First-principles data

formula	space group	case	theory	Al-As bond length (most elongated bond of this type) under a shear strain of 38.5% [Å]	Al-As bond length (most elongated bond of this type) under a shear strain of 42% [Å]
AlAs	F-43m	under a constant hydrostatic pressure of 8 GPa, in shear on (111) along [11-2], other stresses relaxed, stress and strain counted from the hydrostatic state	r²SCAN	2.436	2.442